crystal; space group; case; method; remark; result
orthorhombic TaNb2TiC4; Pmm2, orthorhombic; -; PET-OMat-S (machine-learned potential); without LO-TO splitting; highest-frequency Γ mode without LO–TO splitting 651 cm⁻¹
orthorhombic TiRuHf2O8; Cmmm, orthorhombic; -; r²SCAN; -; E_form -3.02 eV per atom
tetragonal Pt2PdFe; P4/mmm, tetragonal; ε_[110] = -1.5%, uniaxial; r²SCAN; doubtful; "mean magnitude of the group velocity on the Fermi surface 3.940 10⁵ m/s; DOS spin polarization near EF -45.91 %"
2H-cuprous aluminate; P6_3/mmc, hexagonal; (10-10)-plane biaxial strain: -0.8%; HSEsol; -; min. optical phonon freq. at Γ (imag. as negative) 66.26 cm⁻¹
rhombohedral GaSc3O6; R-3, rhombohedral; -; r²SCAN; -; "density 4.393 g/cm³; mean distance to the closest neighbouring atom 2.003 Å; lattice parameter a 8.773 Å; cell length c 10.23 Å; Ga–neighbour distance averaged over the 6 closest atoms 1.984 Å"
BaCd4La; F-43m; -; AM05; -; V/N 26.9 Å3/atom
tetragonal In4ScLu3; I4/mmm, tetragonal; -; HSE06; -; bulk modulus B 63 GPa
C11b PdZr2; -; [110], [001] shear strain component = +1.5%; LDA; -; "electronic density of states near the Fermi level (within about 0.2 eV) 0.659 states/eV per atom; mean magnitude of the group velocity on the Fermi surface 4.334 10⁵ m/s; strain energy 0.931 meV per atom; shear stress component 1.043 GPa"